| Formula | Symmetry | Theory | Undoped Seebeck coefficient (a, 900 K) [μV/K] | Undoped Seebeck coefficient (c, 900 K) [μV/K] |
|---|---|---|---|---|
| trigonal Ag₂Sc₂HfS₆ | P-31m, no. 162 | HSE06 + SOC | -86 | 616 |